intermetallic Ag8In(001) slab (space group I4/mmm), d_slab = 8.3 Å / HSEsol / density of states within about 0.2 eV of the Fermi energy: 0.300 states/eV per atom